Calculated properties

Crystal  Symmetry  Case  Theory  Remark  Result
orthorhombic copper germanate  -  germanium-site gold, 1 in every 6 substituted  rVV10  not the ground state; doubtful: the cells may be in different spin or electronic states, so their differences needn't come from the stated change  net magnetic moment of the simulation cell (spin only) 1 Bohr magnetons
Zr3GeO8  I-42m  zirconium-site lithium (8-fold site), 1 in every 6 substituted  TASK  -  net magnetic moment of the simulation cell (spin only) 3.001 Bohr magnetons; largest single-site spin moment (m_max) 0.542 Bohr magnetons